Simulation summary

- Ti<sub>3</sub>TaGa<sub>2</sub>C<sub>2</sub> (P3m1), N<sub>C</sub> defect (next to 6 Ti), 1 out of 8: MACE-MPA-0 (machine-learned potential) ΔE<sub>sub</sub> -1.76 eV
- Mn<sub>2</sub>Pt<sub>6</sub>Ni (Fmmm): r2SCAN (remark: not the ground state) net spin moment 1.12 μ_B/atom
- Ca4CuGa (I422), neutral Ga vacancy, 24-atom cell, from the pure elements: r2SCAN E<sub>f</sub> 1.15 eV
- CuBiS<sub>2</sub> (100) (Fdd2), 3.8 Å thick layer: PBEsol surface energy 0.19 J m⁻²
- Ag<sub>5</sub>Cu<sub>3</sub> (R-3m): r2SCAN V/N 15.3 Å³ per atom
- Ta<sub>2</sub>W<sub>2</sub>VC<sub>5</sub> (I4/mmm): PET-OMAD-S (machine-learned potential) (remark: without LO-TO splitting) maximum zone-center phonon frequency (no LO-TO splitting) 778 cm^-1
- CsRb<sub>3</sub>Ge<sub>2</sub>Cl<sub>6</sub>Br<sub>2</sub> (Amm2): GAM ΔE<sub>mix</sub> vs. I4mm Cs<sub>2</sub>GeCl<sub>3</sub>Br and I4mm Rb<sub>2</sub>GeCl<sub>3</sub>Br -0.966 meV atom⁻¹
- Zr<sub>5</sub>Sb<sub>3</sub>S (P-31m), neutral V<sub>Sb</sub> defect, 54 atoms/cell: HSE06 near-Fermi-level density of states (DOS, window half-width ≈ 0.4 eV) 0.474 states/eV per atom
- Cu<sub>2</sub>NiAsS<sub>4</sub> (100) (I-42m), 13.0 Å thick layer: r2SCAN surface energy 0.56 J m⁻²
- LiRuO<sub>3</sub> (11-20) (R3c), 10.0 Å thick layer: r2SCAN (remark: doubtful: it includes the strain energy of another functional's geometry) surface energy 1.14 J m⁻²
- WMoPt4 (P4/mmm): r2SCAN near-Fermi-level density of states (DOS, window half-width ≈ 0.2 eV) 0.626 states/eV per atom
- Lu4B3C4 (P2/m): r2SCAN near-Fermi-level density of states (DOS, window half-width ≈ 0.4 eV) 0.188 states/eV per atom
- K<sub>4</sub>GaBr<sub>5</sub> (I4), neutral V<sub>Br</sub> defect (5-fold site), 30 atoms/cell: HSE06 largest atomic shift in the host crystal 0.370 Å
- BaAuZn<sub>2</sub>Si (I4mm): LDA theoretical bandgap 0.00 eV
- Cs<sub>2</sub>KNaAu<sub>2</sub>As<sub>2</sub> (Pm): HSE06 theoretical bandgap 1.45 eV
- Hf<sub>2</sub>AlGe<sub>4</sub> (P-4m2): PBEsol near-Fermi-level density of states (DOS, window half-width ≈ 0.4 eV) 0.260 states/eV per atom, shear modulus (VRH average) 62.66 GPa, Young's modulus E in the Hill approximation 158.0 GPa, elastic stiffness c11 177.3 GPa, elastic stiffness c12 100.7 GPa, elastic stiffness c13 74.06 GPa
- Sc<sub>4</sub>Ru<sub>7</sub>Ge<sub>6</sub> (Im-3m), Ir<sub>Ru</sub> defect (6-fold site), 1 out of 14: MVS near-Fermi-level density of states (DOS, window half-width ≈ 0.4 eV) 0.679 states/eV per atom
- NbNiSi<sub>2</sub> (100) (P4/nmm), 3.5 Å thick layer: r2SCAN WF 4.76 eV
- PdIn (P6/mmm), Cd<sub>In</sub> defect (site 2 of 2), 1 out of 18: PBEsol (remark: doubtful) ΔE<sub>sub</sub> 0.37 eV
- Mg<sub>3</sub>GaAlN<sub>4</sub> (Cc), neutral V<sub>Mg</sub> defect (site 3 of 3), 36-atom cell, chemical potentials of the pure elements: PET-OMat-S (machine-learned potential) E<sub>f</sub> 3.38 eV
- diamond cubic Si (Fd-3m), Re substituting for Si, 1 in 32: r2SCAN a-axis lattice constant 5.445 Å, average of the 4 shortest interatomic distances from the doping site 2.368 Å, relative change in volume per atom 0.289 %
- Nb2AlC MAX phase (P63/mmc), O substituting for C, 1 in 8: r2SCAN near-Fermi-level density of states (DOS, window half-width ≈ 0.4 eV) 0.361 states/eV per atom
- Mg<sub>2</sub>TiRh<sub>4</sub>In (P4/mmm), neutral V<sub>In</sub> defect, 32 atoms/cell: r2SCAN near-Fermi-level density of states (DOS, window half-width ≈ 0.4 eV) 0.382 states/eV per atom
- MgMoPt<sub>6</sub> (P4/mmm): HISS near-Fermi-level density of states (DOS, window half-width ≈ 0.4 eV) 0.425 states/eV per atom